Simulation summary

a-InGaZnO4 cooled at a rate of 270 × 10¹² K/s, sample 5, generated by quenching, no defect introduced by LAK ΔSCF on r²SCAN geometries (remark: such values missed their lab check; a learned potential made the glass) → change in the average core-level separation Eb(O 1s) − Eb(In 3d) compared with the In2O3 crystal 0.06 eV, shift of the average ΔBE (O 1s − Ga 2p) from its value in crystalline β-Ga2O3 -0.36 eV, change in the average core-level separation Eb(O 1s) − Eb(Zn 2p) compared with the ZnO crystal -0.29 eV
C2H6 on fluorinated monoclinic ZrO2(-111) with 18.0 F/nm², molecularly adsorbed at 0.75 per nm² by r²SCAN+rVV10 (remark: the surface is metastable, as it has a lower form) → net charge of the adsorbed species by Bader partitioning 0.03 e, adsorption-induced vacuum level shift -0.17 eV
α-cristobalite SiO2(101) surface with 4.9 single silanol groups per nm², Cl atom (in Cl2HHfO; bonded to Hf; one of 2 alike) of the adsorbed product of the step O-HfCl3* + H2O → O-HfCl2(OH)* + HCl (earlier: HfCl4 binds at O-H and loses Cl as HCl), coverage = 0.61/nm2 by HSE06 ΔSCF on r²SCAN+rVV10 geometries (remark: not checked against measurements; the product may have lower forms) → Cl 2p3/2 core-electron binding energy shift (ΔCEBE) relative to Cl bound to Hf in an isolated HfCl4 molecule -1.20 eV
Ru in P6_3/mmc, isolated 3.05 nm thick (10-10) slab, 26 atomic layers, Ru termination top and bottom, bulk-truncated d12 = 0.78 Å by RPBE on rescaled r²SCAN geometries (remark: functionals differ widely on its moments) → maximum atomic magnetic moment 0.25 μ_B, lowest site magnetic moment (largest moment taken as positive) -0.01 μ_B, sum of local magnetic moments per 26-atom cell 0.62 μ_B